hexagonal La2O3 (P-3m1), Zr on La's site next to a vacancy of O, charge +1, on the O site with 6 La at 2.73 Å, atom: Zr with 5 O at 2.05 to 2.23 Å, part of the defect / r2SCAN ΔSCF (remark: such values missed their lab check, which had only other elements) / initial-state part of the Zr 3d shift (relative to Zr on La's site at charge +1) -0.25 eV